Calculations on BiSn₂InCu₄ (Pmm2, orthorhombic) with LDA (remark: doubtful: it includes the strain energy of another functional's geometry) yield a ΔH_mix relative to Cu₄Sn₃Bi (Pmm2) and Cu₄In₃Bi (Pmm2) of -10.22 meV atom⁻¹.